Computed values

[r²SCAN + transition-state theory] O vacancy in amorphous In–Ga–Zn–O with a cation ratio In:Ga:Zn of 3:1:2, structure 1, 168 atoms per cell (remark: a learned potential made the glass; not checked against measurements; corrected for the glass's own relaxation): E_a(D) of the defect (q = +2, 100–400 °C) = 1.49 eV, log10 of the diffusion prefactor in cm²/s (charge +2, 100 to 400 °C) = -0.6
[r2SCAN] H interstitial in amorphous Ga-Zn-O (Ga:Zn = 1:2), structure 7, 156 atoms per cell (remark: a learned potential made the glass; not checked against measurements; the RPA puts such levels lower in energy): +1/-1 charge-state transition level measured downward from the CBM (each charge at its preferred site, non-hydride configurations excluded at -1) = -0.68 eV, +1/-1 transition level depth below the conduction band edge, from the global-minimum site of each charge state = -0.68 eV
[r2SCAN] wurtzite aluminum nitride in P63mc, #186, antisite N on the Al sublattice, in the q = 0 charge state (remark: such values missed their lab check, which had only other elements): initial-state Al 2p core-level shift (CLS) in binding energy vs. pristine bulk, mean over 2 atoms 4.0 Å from the defect centre = -0.69 eV
[r2SCAN] interstitial H in a stack of monoclinic HfO2(001) between Ti3AlC(001) electrodes, 4.1 Å inside the electrode from interface 1, 7.5×10¹³ per cm² (remark: one site in one model; not checked against measurements): formation energy with E_F at the electrode Fermi level, relative to H2 molecules = -0.01 eV
[r²SCAN with HSE06 band edges] rhombohedral indium gallium zinc oxide in R3m, #160, Bi replacing In (remark: a charge may not be stable): zero-phonon line for electron capture in charge state +2 = 1.61 eV, E_rel (e⁻ capture at q = +2) = 0.91 eV, average phonon energy for electron capture in charge state +2 = 61 meV, Huang–Rhys factor (lower bound) for electron capture in the +2 charge state = 14.8, classical barrier height E_b for radiationless electron capture at defect charge +2 = 0.14 eV, 300 K emission peak width (FWHM) for capture of a CBM electron by the +2 charge state = 0.61 eV
[r2SCAN] amorphous gallium zinc oxide (1:1 Ga:Zn) with one O replaced by F, original O-site coordination: 1 Ga + 2 Zn at 1.80, 1.85 and 1.96 Å, respectively (remark: a learned potential made the glass; not checked against measurements; one site in one model; the ion has left its site, so it's more like an interstitial near a neutral vacancy; includes a lasting rearrangement of the glass): transition level (+1/-1) below E_c = -0.28 eV
[PBEsol] Ni_Al defect at the Σ9 (221)[1-10] symmetric tilt GB in CsCl-type NiAl, solute concentration per unit boundary area: 1.35 nm⁻² (remark: not checked against measurements; a lower structure may exist): E_seg at the most stable site vs. the same site type in bulk NiAl (negative if bound) = -0.26 eV
[r2SCAN] O vacancy holding one H in amorphous In-Zn oxide (In:Zn = 2:1), -1 charge state, H–In and H–Zn bond lengths 1.76 and 1.84 Å, shortest H···O distance 2.27 Å (remark: a learned potential made the glass; this method's wavenumbers just missed their lab check): highest-frequency H vibrational mode (harmonic) = 1717 cm^-1, H Bader charge = -0.45 e
[DD-r²SCAN] β-gallium(III) oxide in C2/m, #12, C replacing O, O site in a shell of 3 Ga, mean radius 1.87 Å, charge states 0 and -1 with net moments of 0 μB and 1 μB respectively (remark: one vibration describes it poorly; from an extrapolated curve; such barriers missed their lab check, and real ones can be far lower): electron capture barrier E_b (classical, CCD, initial charge state q = 0) = 0.35 eV
[r²SCAN+rVV10] adsorbate-free Si(100) with tilted dimers in a p(2×2) arrangement, band of the symmetric C-H stretch of CH2 bonded to C and N (the higher in wavenumber of 2 such; one mode per cell) at the reacting site after the step Hf(NEtMe)4 → Hf(NEtMe)3* + NEtMe*, in-plane cell area of 1.2 nm² (remark: the product may have lower forms): mean internuclear distance r of the bonds taking part in the stretch = 1.098 Å, axial component of the bond's Cartesian interatomic force constant = 28.4 eV/Å²
[ωB97X-D3(BJ)] gaseous HCO, name: formyl radical: energy of zero-point vibrations = 0.359 eV
[r2SCAN] Cu on the Sc site at the Σ11 (113)[1-10] symmetric tilt grain boundary in L1_2 Al3Sc, energetically preferred site, 1.11 nm² of boundary area per solute atom: solute-to-nearest-Al distance for the Cu solute = 2.41 Å, solute-to-nearest-Sc distance for the Cu solute = 2.87 Å, Bader charge on the Cu solute atom = -1.29 e, volume of the Voronoi polyhedron around the Cu solute = 16.1 Å^3
[r²SCAN+rVV10] isolated slab with 6 metal-atom layers built from bulk non-polar Pbcn HfO2 in the (100) orientation, orientation given for a 4.9 × 5.7 × 5.2 Å bulk cell, each surface carrying 1 adsorbed HF per 30 Å² (remark: not checked against measurements): interlayer spacing between cation layers 1 and 2 (numbered from the surface, averaged over both faces) = 2.450 Å, interlayer spacing between cation layers 2 and 3 (numbered from the surface, averaged over both faces) = 2.453 Å, interlayer spacing between cation layers 3 and 4 (numbered from the surface, averaged over both faces) = 2.447 Å
[r2SCAN] polar orthorhombic Hf0.5Zr0.5O2 (space group 29) with cation-site Sr at 6.25% and compensating O vacancies on 3.12% of the O sublattice, (111) film, +2% biaxial strain, one Hf15Zr15Sr2O62 SQS (remark: not checked against measurements; the polar phase is strongly distorted): a = 5.283 Å, b = 5.106 Å, cell length c = 5.167 Å
[optB88-vdW//rev-vdW-DF2] SiH3SiH on Si-terminated TaSi2(10-12) (remark: the same calculation in rev-vdW-DF2 missed its lab check): reaction energy of formation from gaseous SiH4 and gaseous H2 = -0.96 eV
[DD-PBE0] O-O dimer formed by self-trapped holes (peroxide, defect charge +2) in an amorphous oxide with cation ratio In:Ga:Zn = 4:1:1, on atoms within a few Å of an O site at the VBM, initial O–In bond lengths 2.05, 2.11 and 2.15 Å (remark: a learned potential made the glass; not checked against measurements, and a related check on crystals missed; one site in one model): transition level (+2/0) below E_c = 1.66 eV, transition level (+2/0) above E_v = 1.39 eV
[PBE0-D3(BJ)//ωB97X-D3(BJ)] gaseous SnCp2, name: bis(cyclopentadienyl)tin (remark: not checked against measurements): vertical ionisation energy (VIE) = 7.65 eV, adiabatic ionization energy (rearranged cation) = 7.23 eV, adiabatic electron affinity (AEA) for forming the rearranged anion = 0.40 eV, vertical detachment energy of the rearranged anion = 1.46 eV
[HSE06 ΔSCF on r²SCAN+rVV10 geometries] α-cristobalite SiO2(101) surface with 4.9 single silanol groups per nm², N atom (in C4H15HfN2O3Si; bonded to 2 C, Si and Hf) of the adsorbed product of the step Hf-O-H* + SiH(NMe2)3 → Hf-O-SiH(NMe2)2* + HNMe2 (earlier: HfCl4 binds at O-H and loses Cl as HCl, then H2O replaces the grafted group's Cl with OH, releasing HCl (three times)), adsorption density 0.61 nm⁻² (remark: its lab check passed, but had no case like this; the product may have lower forms): N 1s core-electron binding energy (CEBE) from the adsorbate-free substrate's vacuum level on a scale anchored to one measured line = 404.92 eV
[CCSD(T)//PBE0-D3(BJ)] gas-phase reaction SnCl(NMe2)3 → SnCl(NMe2)2 + NMe2 (remark: not checked against measurements; the program warned about an electronic state): BDE at 298 K = 274.2 kJ/mol
[r²SCAN+rVV10] one Ca atom on free-standing pristine monolayer 1T-HfS2, where it lands, in a periodic sheet of 48 atoms (remark: the spin state depends on the k-mesh): E_HOMO − E_vac (atom side) = -3.97 eV, bottom empty electronic level, measured from the vacuum level on the side where the atom sits = -3.88 eV
[scalar-relativistic PBE0] chlorine–manganese neutral-atom pair in isolation, lowest-lying state found, central collision (b = 0), energy in the centre-of-mass frame (remark: not checked against measurements): closest-approach distance at 1000 eV = 0.4726 Å, closest-approach distance at 3000 eV = 0.3148 Å
[ωB97M-V without VV10//ωB97X-D3(BJ)] gaseous TaCl4I, name: tetrachloroiodotantalum: permanent dipole moment (PDM) = 0.47 D
[ωB97M-V//r²SCAN+rVV10] amorphous Al2O3 film surface with an areal OH density of 7.2/nm², reaction [C5H7O2]* + AlMe2(OiPr) → Me* + [C5H7O2]AlMe(OiPr)* (AlMe2(OiPr) = isopropoxodimethylaluminium) at a full inhibitor layer of acetylacetone (enol) (bound by Hacac + OH* → C5H7O2* + H2O; 3.6 per nm²), A = 1.11 nm² per cell (remark: not checked against measurements; a higher saddle may lie on the way; an unconfirmed saddle; one patch of a glass that a learned potential made; the slab has a lower form): ΔE_TS (vs. separated reactants) = 0.55 eV, activation barrier from the adsorbed state = 2.22 eV
[harmonic transition-state theory on rev-vdW-DF2] SiClOH* → SiOH* + Cl* on the Si-terminated (10-11) surface of hexagonal MoSi2 (remark: this method missed its lab check on barriers): decadic logarithm of the forward rate coefficient in s⁻¹ at 200 °C = 9.5, decadic logarithm of the forward rate coefficient in s⁻¹ at 300 °C = 10.3, decadic logarithm of the forward rate coefficient in s⁻¹ at 400 °C = 10.8, lg(k_rev/s⁻¹) at 300 °C, site-normalised, unit coverages = 7.2